Calculated properties

a vacuum-separated Hf₀.₅Zr₀.₅O₂ (011) slab containing 6 cation planes and constructed from the non-centrosymmetric orthorhombic structure (space group Pca2_1) (polar axis c, Hf and Zr in alternate planes, with 1 × (OH⁻ added on the positive face and H⁺ added on the negative face) per 37 Å² cell) was studied in HSE06 on r2SCAN+rVV10 geometries (remark: this method missed its lab check; sensitive to the arrangement of H; the k-mesh can miss a band edge), where its ionisation energy I from bulk E_v at the surface with positive bound charge equals 8.11 eV and its ionization energy (IE) from the bulk VBM at the face with negative polarization charge equals 6.86 eV.
Within r2SCAN+rVV10, a free-standing (101) slab of tetragonal (P42/nmc) HfO₂ with 5 cation layers (indexed on a 3.6 × 3.6 × 5.2 Å cell, with 3 H2O taken up on each face per 45 Å² cell) (remark: not checked against measurements; it may have no barrier to the lower form; sensitive to the arrangement of H; only metastable; the k-mesh can miss a band edge) is found to have an IP (average of both sides) of 6.46 eV, an EA (average of both surfaces) of 1.06 eV and a computed E_gap (counting any surface states) of 5.41 eV.
Within one-shot HSE06 on r2SCAN+rVV10 orbitals and geometries, a freestanding (110)-oriented cubic Fm-3m ZrO₂ thin film with a thickness of 8 cation layers (bare) (remark: not checked against measurements; the film left that phase as it relaxed, and what it became depends on the search; the k-mesh can miss a band edge) is found to have an IP (average of both sides) of 6.29 eV, an EA (average of both surfaces) of 1.42 eV and a computed E_gap (counting any surface states) of 4.87 eV.